Simulation summary

formula & space group & system & theory & integrated spin density summed over all Al sites [electrons] & integrated spin density summed over all N sites [electrons] & integrated spin density summed over all S sites [electrons] \\
\hline
wurtzite AlN & P63mc & S on N's site next to a vacancy of N, charge +1, spin 1/2, about C1 symmetry & r²SCAN on HSE06 geometries & 0.71 & 0.29 & 0.01 \\